Computed values

ωB97M-V//ωB97X-D3(BJ) gives gaseous VCl3(NCO) (name: trichloro(isocyanato)vanadium) (remark: not checked against measurements; unsure, as CCSD(T) disagrees) a vertical IE of 9.59 eV and an IP_ad of 9.26 eV.